DFT results

| Crystal | Symmetry | Case | Method | Calculated bandgap [eV] |
|---|---|---|---|---|
| K2HgSnCl6 | P4/mmm | - | DFT-r2SCAN | 0.00 |
| SnCO4 | Cc | -2% biaxial strain in the (001) plane | HSE06@PBE | 4.18 |